DFT results

compound  symmetry  system  method  result
hexagonal ordered ScSe0.5S0.5  No. 194  spin-orbit: if heavy  DFT (r2SCAN)  phonon contribution to the resistivity at T = 300 K along the best-conducting axis 33.57 μΩ cm; ρ_max/ρ_min over crystal directions 2.89; Ziman resistivity ρ_e-ph at T = 77 K (r²SCAN plus SOC correction, if any) 5.09 μΩ cm; phonon-limited TCR at 300 K (r2SCAN, including any SOC correction) 0.380 % per K; Drude relaxation time at 300 K (r2SCAN, with any spin-orbit correction) 17.0 fs; bare plasma frequency from the r2SCAN functional, after any correction for spin-orbit effects 2.59 eV
rhombohedral MgTi3N4  No. 166  spin-orbit: if heavy  DFT (r2SCAN)  phonon contribution to the resistivity at T = 300 K along the best-conducting axis 55.85 μΩ cm; ρ_max/ρ_min over crystal directions 1.79; Ziman resistivity ρ_e-ph at T = 77 K (r²SCAN plus SOC correction, if any) 6.51 μΩ cm; phonon-limited TCR at 300 K (r2SCAN, including any SOC correction) 0.420 % per K; Drude relaxation time at 300 K (r2SCAN, with any spin-orbit correction) 5.4 fs; bare plasma frequency from the r2SCAN functional, after any correction for spin-orbit effects 3.72 eV
monoclinic Ca2YCu2Si2S  No. 11  -  DFT (r2SCAN)  phonon contribution to the resistivity at T = 300 K along the best-conducting axis 31.24 μΩ cm
rhombohedral LiTi6C5O2  No. 166  -  DFT (PBEsol)  phonon contribution to the resistivity at T = 300 K along the best-conducting axis 18.58 μΩ cm; ρ_max/ρ_min over crystal directions 42.78; ρ_ph(77 K) from Ziman's resistivity formula 1.06 μΩ cm; temperature coefficient of resistivity (TCR) due to electron-phonon scattering at 300 K 0.541 % per K; Drude relaxation time at 300 K 20.0 fs; PBEsol plasma energy 2.98 eV
NbSiB  Cmcm  -  DFT (PBEsol)  phonon contribution to the resistivity at T = 300 K along the best-conducting axis 6.59 μΩ cm; ρ_max/ρ_min over crystal directions 2.06; ρ_ph(77 K) from Ziman's resistivity formula 0.55 μΩ cm; temperature coefficient of resistivity (TCR) due to electron-phonon scattering at 300 K 0.466 % per K; Drude relaxation time at 300 K 36.6 fs; PBEsol plasma energy 3.83 eV
ScZr3C4  Pm-3m  -  DFT (PBEsol)  phonon contribution to the resistivity at T = 300 K along the best-conducting axis 7.28 μΩ cm; ρ_max/ρ_min over crystal directions 1.00; ρ_ph(77 K) from Ziman's resistivity formula 0.30 μΩ cm; temperature coefficient of resistivity (TCR) due to electron-phonon scattering at 300 K 0.520 % per K; Drude relaxation time at 300 K 26.6 fs; PBEsol plasma energy 5.03 eV
rhombohedral LiY2MgZrN4  No. 160  spin-orbit: if heavy  DFT (r2SCAN)  phonon contribution to the resistivity at T = 300 K along the best-conducting axis 34.10 μΩ cm; ρ_max/ρ_min over crystal directions 42.18; Ziman resistivity ρ_e-ph at T = 77 K (r²SCAN plus SOC correction, if any) 4.11 μΩ cm; phonon-limited TCR at 300 K (r2SCAN, including any SOC correction) 0.437 % per K; Drude relaxation time at 300 K (r2SCAN, with any spin-orbit correction) 8.3 fs; bare plasma frequency from the r2SCAN functional, after any correction for spin-orbit effects 3.41 eV
hexagonal Ti6Si2P  No. 189  -  DFT (r2SCAN)  phonon contribution to the resistivity at T = 300 K along the best-conducting axis 14.22 μΩ cm; ρ_max/ρ_min over crystal directions 4.29; phonon-limited resistivity at 77 K from the Ziman formula (r2SCAN) 2.32 μΩ cm; r2SCAN relative temperature coefficient of the electron-phonon resistivity, d(ln ρ)/dT, at 300 K 0.413 % per K; Drude mean free time of electrons at 300 K from the r2SCAN functional 29.7 fs; unscreened plasma frequency ω_p from the r²SCAN functional 2.38 eV
cubic CoNi6Pd  No. 225  -  DFT (PBEsol)  phonon contribution to the resistivity at T = 300 K along the best-conducting axis 2.37 μΩ cm; average phonon-limited current spin polarization 88 %; magnitude of the average transport spin polarization (electron–phonon scattering only) 88 %; highest spin polarisation of the phonon-limited conductivity along any direction 88 %
Pd2B  Pnnm  -  DFT (r2SCAN)  phonon contribution to the resistivity at T = 300 K along the best-conducting axis 7.78 μΩ cm
tetragonal ZrSi2  No. 137  -  DFT (r2SCAN)  phonon contribution to the resistivity at T = 300 K along the best-conducting axis 16.32 μΩ cm; ρ_max/ρ_min over crystal directions 5.24; phonon-limited resistivity at 77 K from the Ziman formula (r2SCAN) 1.84 μΩ cm; r2SCAN relative temperature coefficient of the electron-phonon resistivity, d(ln ρ)/dT, at 300 K 0.411 % per K; Drude mean free time of electrons at 300 K from the r2SCAN functional 20.5 fs; unscreened plasma frequency ω_p from the r²SCAN functional 3.27 eV
β-ZrSi  Cmcm  spin-orbit: if heavy  DFT (r2SCAN)  phonon contribution to the resistivity at T = 300 K along the best-conducting axis 11.42 μΩ cm; ρ_max/ρ_min over crystal directions 1.31; Ziman resistivity ρ_e-ph at T = 77 K (r²SCAN plus SOC correction, if any) 1.29 μΩ cm; phonon-limited TCR at 300 K (r2SCAN, including any SOC correction) 0.403 % per K; Drude relaxation time at 300 K (r2SCAN, with any spin-orbit correction) 27.1 fs; bare plasma frequency from the r2SCAN functional, after any correction for spin-orbit effects 3.67 eV
cubic Dy2IrAg  No. 225  -  DFT (PBEsol)  phonon contribution to the resistivity at T = 300 K along the best-conducting axis 15.28 μΩ cm; ρ_max/ρ_min over crystal directions 1.00; ρ_ph(77 K) from Ziman's resistivity formula 3.29 μΩ cm; temperature coefficient of resistivity (TCR) due to electron-phonon scattering at 300 K 0.342 % per K; Drude relaxation time at 300 K 12.5 fs; PBEsol plasma energy 5.07 eV
CrB-type ScSi  -  -  DFT (PBEsol)  phonon contribution to the resistivity at T = 300 K along the best-conducting axis 8.48 μΩ cm; ρ_max/ρ_min over crystal directions 5.24; ρ_ph(77 K) from Ziman's resistivity formula 1.40 μΩ cm; temperature coefficient of resistivity (TCR) due to electron-phonon scattering at 300 K 0.411 % per K; Drude relaxation time at 300 K 18.4 fs; PBEsol plasma energy 3.94 eV
rhombohedral Mg10N  No. 166  -  DFT (PBEsol)  phonon contribution to the resistivity at T = 300 K along the best-conducting axis 7.30 μΩ cm; ρ_max/ρ_min over crystal directions 3.06; ρ_ph(77 K) from Ziman's resistivity formula 1.19 μΩ cm; temperature coefficient of resistivity (TCR) due to electron-phonon scattering at 300 K 0.379 % per K; Drude relaxation time at 300 K 19.4 fs; PBEsol plasma energy 5.17 eV
tetragonal ZrCuSiAs  No. 129  spin-orbit: if heavy  DFT (r2SCAN)  phonon contribution to the resistivity at T = 300 K along the best-conducting axis 13.66 μΩ cm; ρ_max/ρ_min over crystal directions 3.27; Ziman resistivity ρ_e-ph at T = 77 K (r²SCAN plus SOC correction, if any) 1.61 μΩ cm; phonon-limited TCR at 300 K (r2SCAN, including any SOC correction) 0.402 % per K; Drude relaxation time at 300 K (r2SCAN, with any spin-orbit correction) 24.8 fs; bare plasma frequency from the r2SCAN functional, after any correction for spin-orbit effects 3.34 eV